Simulation summary

missing nitrogen atom with 2 added fluorine atoms near the GaN(0001)/Al2SiO5 interface, 1.5 Å from the Al2SiO5/Ga-face GaN(0001) interface (interface 1), on the GaN side; r2SCAN (remark: one site in one model; the defect moves or rebonds away from this site; includes a wider rearrangement of the stack; not checked against measurements); binding energy relative to 2 atomic F (positive if bound), EF = 0 at the GaN VBM: 5.61 eV; binding energy w.r.t. 2 gas-phase F atoms (positive when bound), mid-gap Fermi level of GaN: 7.98 eV
Si(100)(2×1) with two Br atoms per dimer (one on each Si), etch step (*Si)SiBr3 + Cl2(g) → *SiCl + SiBr3Cl(g) (Cl2 breaking the last Si-Si back bond; once the site has reacted with 2 Br2), A_cell = 1.18 nm²; r²SCAN+rVV10 (remark: includes the strain of a crowded layer; may include the relief of strain in an etched pit); change in supercell dipole along the outward surface normal, from the pre-reaction surface to the post-reaction surface free of gaseous products: 0.10 e Å
tungsten diselenide (WSe2), recoil event initiated on the selenium sublattice, 2H polytype, 3-fold W-coordinated, 150-atom supercell at 0 K, r2SCAN+rVV10 lattice constants, recoil ~3° off a bond axis, pointing away from that neighbour, 98° from the nearest bond direction, 133° from the c axis, impact parameter 2.3 Å to the Se atom 3.0 Å ahead; r²SCAN molecular dynamics; maximum displacement of the primary knock-on atom after a recoil of 6.91 eV: 1.86 Å; maximum displacement of the primary knock-on atom after a recoil of 8.29 eV: 2.38 Å; maximum displacement of the primary knock-on atom after a recoil of 9.95 eV: 2.82 Å; maximum displacement of the primary knock-on atom after a recoil of 10.9 eV: 6.73 Å; maximum displacement of the primary knock-on atom after a recoil of 11.9 eV: 5.97 Å
4H-SiC slab with a bare (11-20) face, Cl atom (in Cl3Si; bonded to Si; one of 2 alike) of reacted SiCl4 (split into Cl3Si (on C and Si) and Cl (on Si)), adsorption density 0.93 nm⁻²; HSE06 ΔSCF on r²SCAN+rVV10 geometries (remark: not checked against measurements; other products may be lower); Cl 2p3/2 BE shift (reference: Cl attached to Si in SiCl4 vapor): -1.07 eV
non-crystalline Ga-Zn oxide of metal composition Ga:Zn = 5:1, Ga atom (bonded to 4 O; 2.45 Å from the defect) at interstitial H (charge +1; as a hydroxyl; nearest metals Ga at 2.4 Å, Ga at 2.4 Å, Ga at 2.5 Å, Ga at 2.9 Å and Zn at 3.1 Å); LAK on r²SCAN geometries (remark: such values missed their lab check; a learned potential made the glass); ⁷¹Ga QCC (C_Q): 14.0 MHz
amorphous In-Ga-Zn oxide (In:Ga:Zn = 1:1:4), In atom (bonded to 4 O and 1 H; to 5 O without the defect; 1.89 Å from the defect) at an O vacancy holding two H (charge 0; as two H on metals; the missing O was bonded to 2 In and 2 Zn; nearest metals In at 2.0 Å, Zn at 2.1 Å, Zn at 2.2 Å, In at 2.9 Å and Ga at 3.1 Å); LAK on r²SCAN geometries (remark: such values missed their lab check, which had only other elements; a learned potential made the glass); ¹¹⁵In C_Q: 170 MHz
SiO2 on 4H-SiC(0001) and (000-1) (model 4), added F atom (bonded to 1 Si at 1.68 Å; 2.4 Å into the amorphous SiO2 from the interface at the Si face (0001) of 4H-SiC) at a regular C-C bond with added 2 F (charge -2; 0.2 Å into the amorphous SiO2 from the interface at the Si face (0001) of 4H-SiC) in a stack; r²SCAN ΔSCF on HSE06 geometries (remark: atoms' shifts narrowly missed their lab check; one small model of the interface; the passivant doesn't stay bonded at the defect); F 1s core-electron binding energy (CEBE) from the 4H-SiC VBM, with one-line calibration to experiment: 681.78 eV
N_O in amorphous Ga-Zn oxide (Ga:Zn = 2:1), at an O position whose bonds measured 1.80 and 1.84 Å to Ga and 2.13 Å to Zn before the defect was introduced; r2SCAN (remark: a learned potential made the glass; not checked against measurements, and a related check on crystals missed; one site in one model); reaction energy Er for occupying the vacant O site from ½N2 (charge state going from 0 to -1, electron chemical potential at the CBM, negative if downhill): 0.18 eV; reaction energy Er for occupying the vacant O site from ½N2 (charge state going from +2 to -1, electron chemical potential at the CBM, negative if downhill): -0.26 eV
solid Dy(C10H10F7O2)3(bipy) (C10H10F7O2 has SMILES CC(C)(C)C(=O)C=C([O-])C(F)(F)C(F)(F)C(F)(F)F), molecular crystal, space group P21/c, Z = 4 in the primitive cell; rev-vdW-DF2 (remark: this method missed its lab check on differences between like compounds; this functional's sublimation energies depend on the pseudopotentials); ΔE_sub (static, no vibrations): 192.9 kJ/mol; subl. enthalpy (298 K, ΔE_static − 2RT approximation): 188.0 kJ/mol; cohesive energy of the crystal relative to unrelaxed molecules: 214.8 kJ/mol; molecular relaxation energy (gas-phase minimum minus isolated molecule at its crystal geometry): -21.9 kJ/mol
amorphous-phase Ga2O3, O atom (neighbours Ga at 1.87 Å (which has 4 O), Ga at 1.88 Å (4 O), Ga at 1.92 Å (4 O); 2.56 Å from the defect) at an O vacancy holding one H (charge +1; as H on metal; the missing O was bonded to 3 Ga; nearest metals Ga at 1.9 Å, Ga at 2.2 Å, Ga at 2.6 Å, Ga at 2.7 Å and Ga at 2.9 Å); r²SCAN ΔSCF (remark: not checked against measurements; a learned potential made the glass; without the cell's charged background, about 0.2 eV higher per unit of positive charge); O 1s binding energy relative to the average for oxygen in the defect-free film: 0.89 eV
non-crystalline In-Ga oxide of metal composition In:Ga = 1:1, In atom (neighbours O at 2.08, 2.15, 2.16, 2.22 and 2.44 Å; H at 1.82 Å; nearest metal Ga at 3.03 Å; 1.82 Å from the defect) at an O vacancy holding one H (charge -1; as H on metal; the missing O was bonded to 3 In and 1 Ga; nearest metals In at 1.6 Å, Ga at 1.7 Å, In at 2.4 Å, In at 2.4 Å and Ga at 3.6 Å); r2SCAN (remark: not checked against measurements; a learned potential made the glass; metals trap two of the electrons, and in HSE06 such forms are almost never as stable as charge +1; without the cell's charged background, about 0.2 eV higher per unit of positive charge; with the core hole its sign may differ); In 1s binding energy shift in the initial-state approximation, relative to the In mean in the pristine film: 0.19 eV; initial-state In 1s core-level binding energy shift relative to the same atom in the defect-free structure: -0.04 eV
(101)-oriented alpha-cristobalite SiO2 with 4.9 Q3 Si-OH surface sites per nm², band of the Si-O stretch of OH bonded to Si (one mode per cell) at the reacting site after the step O-SiMe3* + InMe3 → O-InMe2* + SiMe4 (earlier: SiMe3(NMe2) binds at O-H and loses NMe2 as HNMe2), 1.6 nm² per periodic cell; PBEsol (remark: not checked against measurements; another conformer than in r2SCAN+rVV10; the product may have lower forms; rough, from few k-points); integrated IR absorption intensity per cell, summed over both in-plane polarisations: 280 km/mol
gaseous BCl(AsH3), name: (arsine)chloroboron; G0W0@ωB97X-D3(BJ)//ωB97X-D3(BJ) (remark: not checked against measurements); BE of occupied level 6 (levels counted from the highest, degeneracies grouped): 20.5 eV; BE of occupied level 7 (levels counted from the highest, degeneracies grouped): 26.9 eV
Ir_Si defect 3.3 Å beneath the Ni/Si-terminated (010) surface of NiSi, b < a < c setting; rev-vdW-DF2 (remark: this method missed its lab check on pure metals); substitution energy E_sub (Ir on the Si site, elemental solid reference states): 1.50 eV; solute segregation energy (zero at the corresponding site 5.0 Å deep, negative where this site is more stable): -0.86 eV
tetragonal SrTiO3 (space group I4/mcm), Co on Ti's site, charge -1, spin 2, about C1 symmetry, nucleus: O with 1 Ti at 1.87 Å, 1 Co at 2.01 Å and 4 Sr at 2.68 to 2.80 Å, 2.01 Å from the atom with the most spin, mean of 4 alike; PBEsol on HSE06 geometries (remark: the ground state is unsure; some of the distortion may be the host's own); a_iso(¹⁷O): -15.4 MHz; ¹⁷O anisotropic HFCC A_aniso (A∥ = A_iso + 2A_aniso): -3.30 MHz; ¹⁷O nuclear quadrupole coupling e²Qq/h: -1.51 MHz; net spin within the atom's Voronoi cell: 0.103 electrons
elementary step (CH3)3CNH2* → CH3C(CH2)(CH3)NH2* + H* on I-covered Mo(110) with 5.3 preadsorbed I atoms per nm², slab cell with a surface area of 1.12 nm²; harmonic transition-state theory on optB88-vdW//rev-vdW-DF2 (remark: the same calculation in rev-vdW-DF2 missed its lab check on clean surfaces' barriers; any barrier to entering the layer is left out; may be too fast, as any rise to the separated fragments isn't counted); log10 of the reactive uptake coefficient at 300 °C, excluding site blocking by the layer: -7.1
monoclinic hafnium dioxide (space group P21/c), Sc_{Hf}–Vac_{O} center, charge +2, spin 1/2, on the O site with 3 Hf at a mean 2.08 Å, about C1 symmetry, nucleus: Hf with 6 O at 2.02 to 2.22 Å, 3.61 Å from the atom with the most spin; r²SCAN on HSE06 geometries (remark: the isotropic part lacks core polarization); A_iso(¹⁷⁷Hf): -4.75 MHz; ¹⁷⁷Hf anisotropic hyperfine parameter b (A∥ = a + 2b): 0.23 MHz
rutile stannic oxide, vanadium-for-tin substitution, charge 0, spin 1/2, about D2h symmetry, nucleus: V with 6 O at 1.95 to 1.97 Å, part of the defect and with the most spin; HSE06 (remark: not checked against measurements); vanadium-51 quadrupolar coupling CQ: -9.15 MHz; electric field gradient asymmetry parameter: 0.23
amorphous InGaZnO_x (In/Ga/Zn molar ratio 1/3/6), Ga atom (bonded to 4 O at 1.83 to 1.87 Å), melt-quench model no. 5, without defects; r²SCAN with semicore states (remark: such values missed their lab check; a learned potential made the glass); ⁷¹Ga QCC (C_Q): -14.4 MHz
diffusion of sulfur along a Σ7 (321)[-111] symmetrical tilt grain boundary in face-centered cubic iridium; RPBE (remark: the same calculation in r2SCAN missed its lab check); energy difference between substitutional S and the most stable state of S there: 0.00 eV; excess energy of the S_Ir–V_Ir defect complex over the most favorable S state there: 0.64 eV; energy of the S interstitial/interstitialcy relative to the lowest-energy S configuration there: 1.02 eV
an O vacancy with added 2 F near the interface of Al-doped HfO2/SiO2 on Si(001), 0.5 Å into the amorphous SiO2 from interface 2, the first interface of SiO2 with HfO2; r2SCAN (remark: one site in one model; not checked against measurements); binding energy (positive if bound) relative to 2 separate atoms of interstitial F 1.5 Å into the amorphous SiO2 (Fermi level at the VBM of Si): 2.43 eV; binding energy (positive if bound) relative to 2 separate atoms of interstitial F 1.5 Å into the amorphous SiO2 (Fermi level at mid-gap of Si): 1.67 eV; binding energy (positive if bound) relative to 2 separate atoms of interstitial F 1.5 Å into the amorphous SiO2 (Fermi level at the CBM of Si): 0.91 eV
fluorine-passivated α-Al2O3(0001) with 15.3 fluorine atoms per nm², ligand transfer F* + TiCl4 → Cl* + TiFCl3, which hands Cl to a top Al atom (originally bonded to 3 O and 3 F; already with 2 Cl in place of as many F), 1.37 nm² slab cell; r²SCAN+rVV10 (remark: a surface atom is also pulled from its site; the product has a lower form); length of the Cl–Al bond formed in the reaction, in the product geometry: 2.06 Å
reaction CH3OH* → CH2OH* + H* on Ru(0001) precovered with 1.3 DMPD per nm², 1.59 nm² cell, dmpd: 2,4-dimethylpentadienyl; optB88-vdW//rev-vdW-DF2 (remark: the same calculation in rev-vdW-DF2 missed its lab check on clean surfaces' barriers; any barrier to entering the layer is left out); apparent activation energy relative to the gas-phase reactant: 0.14 eV
TiO2:Lu,Ta (rutile, 1 Lu_Ti + 1 Ta_Ti in 16 f.u.), lowest in energy of the arrangements tried, relaxed to σij = 0, Cm space group, indexed on the ideal rutile cell with a ≤ b; PBEsol (remark: the same calculation in r2SCAN+rVV10 missed its lab check; the rutile cell can't hold a distortion that may lower it; functionals disagree on how polar it is; undoped rutile TiO2 comes out much too soft); frequency of the a-polarised soft phonon: 42 cm-1; wavenumber of the soft transverse optical phonon polarised along b: 42 cm-1; soft TO mode frequency for E ∥ c: 73 cm-1; soft-mode dielectric strength normalised to the sum over all polar phonons (E ∥ a): 0.20; relative contribution of the soft mode to the lattice dielectric constant along b: 0.20; Δε_soft/ε_ion along c: 0.12